[rVV10] rhombohedral Sn2Ge3SeTe4 [R3m]: conduction-band effective mass = 0.26 m_e
[DFT-PBEsol] trigonal CsK2Br3 [P-3m1]: elastic constant C13 = 11.45 GPa, elastic constant C33 = 20.57 GPa, elastic constant C44 = 11.31 GPa, ν_VRH = 0.285, longitudinal wave speed cL in a polycrystal = 2.704 km/s, aggregate shear-wave velocity VS = 1.483 km/s
[DFT-PBEsol] cubic Y6Al2N [Fm-3m]: volume = 23.7 Å^3/atom
[r²SCAN+D3(BJ)] GaCl2Br [C2/m], at 4.5 GPa: volume = 24.4 Å^3/atom